Simulation summary

With DFT (r2SCAN), we obtain for an O atom (bonded to 2 In and 2 Zn; 3.03 Å from the defect) at an O vacancy (charge 0; the missing O was bonded to 3 In and 1 Zn; nearest metals In at 1.2 Å, Zn at 2.1 Å, In at 2.3 Å, In at 3.1 Å and In at 3.2 Å) in amorphous oxide of In and Zn in the atomic ratio 1:2 (remark: not checked against measurements; a learned potential made the glass; the structure isn't a minimum in HSE06; with the core hole its sign may differ) an initial-state O 1s core-level binding energy shift relative to the O average in the defect-free film of 0.28 eV and an initial-state O 1s core-level binding energy shift relative to the same atom in the defect-free structure of 0.17 eV.

Calculations on an O atom (bonded to 2 In and 2 Zn; 3.51 Å from the defect) at interstitial H (charge +1; as a hydroxyl; nearest metals Zn at 2.4 Å, In at 2.7 Å, In at 2.7 Å, Zn at 2.8 Å and In at 2.9 Å) in amorphous oxide of In and Zn in the atomic ratio 2:1 with DFT (r2SCAN) (remark: not checked against measurements; a learned potential made the glass; includes a lasting rearrangement of the glass; without the cell's charged background, about 0.2 eV higher per unit of positive charge; with the core hole its sign may differ) yield an initial-state O 1s core-level binding energy shift relative to the O average in the defect-free film of -0.22 eV and an initial-state O 1s core-level binding energy shift relative to the same atom in the defect-free structure of -0.03 eV.